Calculated properties

Compound  Space group  Theory  Remark  Enthalpy of formation [eV per atom]
RuMn$_{2}$Al$_{3}$  P4/mmm, tetragonal  optPBE-vdW  -  -0.4
CdZn$_{5}$S$_{5}$Se  P3m1, trigonal  vdW-DF3-opt2  -  -0.8
Li$_{2}$AgSb  Amm2, orthorhombic  MS-PBEl  doubtful: it includes the strain energy of another functional's geometry  -0.2
Nb$_{2}$NiAl$_{3}$  P6$_{3}$/mmc, hexagonal  DFT (r2SCAN)  -  -0.6
Co2PtNi2Al5  P4mm  DFT-LDA  doubtful: it includes the strain energy of another functional's geometry  -0.7
CrNiSn  F$\bar{4}$3m, cubic  RPA@PBEsol  not the ground state; doubtful: it includes the strain energy of another functional's geometry  0.1
C$_{7}$H$_{8}$O$_{2}$S  P$\bar{1}$, triclinic  rVV10  -  -0.3
ordered K$_{0.5}$Na$_{0.5}$TaO$_{3}$  Amm2, orthorhombic  MACE-MPA-0 (machine-learned potential)  -  -2.8